initially bare cubic TaN(100), after replacing 10.4 N per nm² by 2 O each (0.77 nm² cell) was studied in r²SCAN+rVV10 (remark: a rebuilt layer, which a real surface needn't reach; from a provisional projection; r2SCAN+rVV10's magnetism here may be an artefact; the slab may be too thin; the starting surface has a lower form), where its bond-averaged O-Ta ICOHP for added O atoms with Ta coordination number 2 equals -6.99 eV and its ⟨ICOBI⟩(O–Ta), added O, CN_Ta = 2 equals 0.91.